Calculated properties

Calculations on a Pd_Hf center in monoclinic HfO2 [P21/c] (total magnetization (μB): 1 for q = -1, 0 for q = -2, metastable minimum for q = -1) with r²SCAN + one-dimensional multiphonon theory with HSE06 coupling (remark: a lower electronic state was found; the carrier changes its orbital on the way; the host also self-traps holes; from an extrapolated curve; other routes probably dominate; near or past the s-wave limit, so it only shows fast capture; depends on where the coupling is taken; such values missed their lab check badly, and real capture can be far faster) yield a direct non-radiative multiphonon capture cross-section for holes at 300 K, defect initially in charge state -2 of 1.9e-13 cm².

Calculations on an As_O center in beta-Ga2O3 [C2/m] (O site type: 3 × Ga at mean 1.87 Å, spin polarization 1 μB at q = +2 and 0 μB at q = +1, metastable minimum used for q = +2) with DD-r²SCAN + one-dimensional multiphonon theory with HSE06 coupling (remark: one charge is never the lowest (negative U); the host also self-traps holes; from an extrapolated curve; the repulsion is overstated; such values missed their lab check badly, and real capture can be far faster) yield a direct non-radiative multiphonon capture cross-section for holes at 300 K, defect initially in charge state +1 of 2.2e-21 cm².

Calculations on interstitial Si in beta-Si3N4 [P63/m] (net spin 1 μB at charge -1 and 0 μB at charge -2) with HISS + one-dimensional multiphonon theory with HSE06 coupling (remark: other routes probably dominate; depends on where the coupling is taken; such values missed their lab check badly, and real capture can be far faster) yield a direct MPE electron capture cross section at 300 K (initial charge -1) of 9.4e-21 cm².

With HISS + one-dimensional multiphonon theory with HSE06 coupling, we obtain for Pt on Si's site in diamond cubic Si [Fd-3m] (net spin 0 μB at charge 0 and 1 μB at charge -1) (remark: the spin is unsure; the carrier changes its orbital on the way; from an extrapolated curve; such values missed their lab check badly, and real capture can be far faster) a direct MPE electron capture cross section at 300 K (initial charge 0) of 6.6e-17 cm².